Calculated properties

## rock-salt PbSe in Fm-3m, -2% uniaxial strain along [111]
GFN1-xTB (tight binding) results
E_strained − E_unstrained: 1.578 meV atom⁻¹
longitudinal stress in uniaxial tension (+) or compression (−): -0.927 GPa